Task: estimate the r2SCAN meta-GGA result for AgAu2Zn (space group Pmmn).
Answer: atomic volume 16.6 Å³ per atom

Q: What does r2SCAN meta-GGA give for Nb<sub>2</sub>Ta<sub>2</sub>SrO<sub>6</sub> (space group P4/mmm, No. 123)?
A: The atomic volume is 12.7 Å³ per atom.

Task: estimate the r2SCAN+rVV10 result for YLi<sub>3</sub>I<sub>6</sub> (space group C2, No. 5).
Answer: atomic volume 32.9 Å³ per atom

Task: estimate the r2SCAN+rVV10 result for PbTl<sub>2</sub>Cl<sub>6</sub> (space group P2<sub>1</sub>/c, No. 14).
Answer: atomic volume 27.8 Å³ per atom